Computed values

## Cu2Co3 (space group Cm, #8), Au substitutional on Cu (next to 10 Co and 2 Cu), sublattice concentration 1/12
optB88-vdW results
electronic DOS in a window of about ±0.4 eV centered on the Fermi energy: 1.083 states/eV per atom
spin polarisation near the Fermi level: -65.61 %
total spin moment ms of the cell: 28.22 μB
maximum spin magnetic moment on a single atom: 1.595 μB

## ScNbCo4 (space group F-43m)
LDA results
electronic DOS in a window of about ±0.4 eV centered on the Fermi energy: 1.298 states/eV per atom

## ZrNbIr10 (space group C2/m)
r2SCAN results
D_calc: 19.59 g/cm³
mean nearest-neighbour distance: 2.717 Å
a-axis lattice constant: 7.804 Å
lattice parameter b: 7.798 Å
lattice constant c: 6.185 Å
interaxial angle β in the conventional cell: 108.4 degrees

## Ba2AgZn3In4 (space group C222), Cd substituting for In (site 2 of 3), 1 in 12
PBEsol results
electronic DOS in a window of about ±0.4 eV centered on the Fermi energy: 0.540 states/eV per atom

## PdNaKSe2 (space group Cmc21, #36), (110) facet, slab thickness = 10.7 Å
WC results
ionization energy: 3.53 eV

## Ga2AgSe4 (space group P-42m, #111), Au substitutional on Ag, sublattice concentration 1/4
r2SCAN results
a-axis lattice constant: 5.321 Å
lattice constant c: 6.270 Å
average distance from the impurity site to the 4 nearest atoms: 2.576 Å
relative change in volume per atom: -0.441 %

## CaSiN2 (space group I-42d, #122), (110) facet, slab thickness = 3.7 Å
r²SCAN+D3(BJ)-ATM results
γ_surf: 1.78 J m⁻²

## BaCaZn (space group P4/mmm), (110) surface, 8.2 Å film
r2SCAN results
remark: doubtful
electronic DOS in a window of about ±0.2 eV centered on the Fermi energy: 1.011 states/eV per atom

## ScAg2In (space group Fm-3m)
r2SCAN results
electronic DOS in a window of about ±0.4 eV centered on the Fermi energy: 0.370 states/eV per atom

## Al2Cu5 (space group R-3m, #166)
MACE-MPA-0 (machine-learned potential) results
volume: 12.9 Å3/atom

## La5Ag4Zn (space group P4/mmm)
HSE06 results
electronic DOS in a window of about ±0.4 eV centered on the Fermi energy: 0.760 states/eV per atom

## La3RhZn3Sn2 (space group P-62m)
PET-MAD-S 1.6 (machine-learned potential) results
volume: 24.2 Å3/atom

## NaHSe (space group Ama2)
HSE06 results
a-axis lattice constant: 7.588 Å
lattice parameter b: 6.536 Å
lattice constant c: 6.197 Å

## Ni4Co4Fe (space group I4/mmm, #139), (001) facet, slab thickness = 3.5 Å
HSE06 results
magnetization M: 1.63 μB per atom

## MgPtPdGe (space group F-43m)
PET-OMAD-S (machine-learned potential) results
remark: without LO-TO splitting
highest optical phonon frequency at Γ: 286 cm⁻¹

## CuSrSb (space group P63/mmc, #194), (11-20) facet, slab thickness = 4.5 Å
optPBE-vdW results
computed Eg^dir: 1.016 eV

## In6Au5Sb4 (space group P1, #1), Pb substitutional on In (site 5 of 6), sublattice concentration 1/12
r²SCAN-L results
electronic DOS in a window of about ±0.4 eV centered on the Fermi energy: 0.378 states/eV per atom

## GaBNP (space group P3m1, #156), (11-20) facet, slab thickness = 7.9 Å
MS0 results
conduction band minimum below the vacuum level: 3.77 eV

## Ir2LaMgGe2 (space group P-3m1, #164), (10-10) facet, slab thickness = 3.7 Å
r2SCAN results
computed band-gap energy: 0.00 eV

## SnRuLa (space group C2/m, #12), (001) facet, slab thickness = 5.0 Å
HSE06 results
remark: doubtful
computed Eg^dir: 0.201 eV

## VNCl4 (space group P-1, #2), C substitutional on N, sublattice concentration 1/6
LC-ωPBE results
remark: doubtful: differences from other cells or methods may come from unequal k-meshes, smearings or other settings
maximum spin magnetic moment on a single atom: 1.053 μB

## GaAu (space group Pnma, #62)
WC results
electronic DOS in a window of about ±0.4 eV centered on the Fermi energy: 0.274 states/eV per atom

## β-Ni2P2O7, neutral O monovacancy (site 1 of 3), 33-atom simulation cell
r2SCAN results
remark: not the ground state
computed widest DOS gap near the Fermi level EF: 2.245 eV
computed energy gap between occupied and unoccupied states: 2.245 eV

## NaIrS2 (space group P-3m1), (11-20) surface, 5.4 Å film
r2SCAN results
E_vac − EF: 4.51 eV